First-principles data

When a neutral vanadium vacancy (Vac_V) (site 1 of 4) in V8GaC4 [P-1] (26-site supercell, all Δμ = 0 relative to the elemental phases) is calculated with LDA (remark: doubtful: it includes the strain energy of another functional's geometry), the formation energy is 4.18 eV.
When a neutral native I interstitial (I_i) in Ca2PbI6 [P-31m] (27-site supercell, all Δμ = 0 relative to the elemental phases) is calculated with r²SCAN+rVV10 (remark: doubtful), the formation energy is 1.50 eV.
When a neutral Ru vacancy (VRu) in Ta2RuNiSi2 [R3m] (24-site supercell, all Δμ = 0 relative to the elemental phases) is calculated with r2SCAN, the formation energy is 2.72 eV.
We ran r2SCAN on a neutral Ag-on-Al antisite in AgAuAl2O4 [P-6m2] (32-atom cell, from the pure elements) and found that its formation energy is 9.45 eV.
We ran GAM on a neutral La vacancy (VLa) in LaRhSi2 [P21/m] (32-site supercell, all Δμ = 0 relative to the elemental phases) (remark: doubtful: it includes the strain energy of another functional's geometry) and found that its formation energy is 3.60 eV.
When a neutral Fe vacancy (VFe) (site 4 of 4) in Fe7Co [R-3m] (Co-rich case, periodic cell with 32 atoms) is calculated with PBEsol, the formation energy is 2.50 eV.
We ran PET-OMat-S (machine-learned potential) on a neutral P vacancy (VP) (next to 4 Ga) in In2Ga3P3S3 [Pm] (33-site supercell, all Δμ = 0 relative to the elemental phases) and found that its formation energy is 3.07 eV.
When a neutral Ta vacancy (VTa) in TaRuSi [Pnma] (24-site supercell, all Δμ = 0 relative to the elemental phases) is calculated with PBEsol, the formation energy is 3.58 eV.
When a neutral Yb vacancy in cubic Laves phase YbFe2 [Fd-3m] (24-atom cell, Yb-rich) is calculated with HSE06 (remark: doubtful: it includes the strain energy of another functional's geometry), the formation energy is -0.18 eV.
We ran vdW-DF-cx on a neutral P vacancy (VP) in Y3PBi2 [P-3m1] (24-site supercell, all Δμ = 0 relative to the elemental phases) (remark: doubtful: it includes the strain energy of another functional's geometry) and found that its formation energy is 4.24 eV.
When a neutral Y-on-Ir antisite in Y4RuIr2 [R-3m] (28-atom cell, from the pure elements) is calculated with r²SCAN+D3(BJ), the formation energy is 4.22 eV.
We ran r²SCAN+D3(BJ)-ATM on a neutral Cs vacancy (VCs) (site 2 of 2) in Cs2BrClF2 [I4mm] (30-site supercell, all Δμ = 0 relative to the elemental phases) and found that its formation energy is 6.07 eV.
We ran rVV10 on a neutral S vacancy (VS) (site 1 of 4) in ZrTaSn2S8 [P2/m] (24-site supercell, all Δμ = 0 relative to the elemental phases) and found that its formation energy is 1.48 eV.
When a neutral Ta vacancy (8-fold site) in Ta8Ir [I4/mmm] (27-atom cell, Ta-rich) is calculated with r2SCAN, the formation energy is 3.06 eV.
We ran PBEsol on a neutral Ta vacancy (VTa) (14-fold site) in Ta8Cr [I4/mmm] (Ta-rich case, periodic cell with 27 atoms) and found that its formation energy is 3.76 eV.
When a neutral Ti vacancy (VTi) (next to 4 Cu and 8 Ti) in Ti3Cu [P4/mmm] (Cu-rich case, periodic cell with 32 atoms) is calculated with PET-OMAD-S (machine-learned potential), the formation energy is 1.81 eV.